Computed values

[DFT-PBEsol] (302)[010] STGB in rutile TiO₂ (remark: from thin grains and few k-points, so it can be tenths of an eV off; the two grains' band edges are offset, which narrows the gap; may depend on the cell's size; a lower structure may exist; the boundary is a wide layer): highest occupied level vs. bulk VBM = -0.14 eV, lowest unoccupied level with respect to the bulk conduction band bottom = 0.10 eV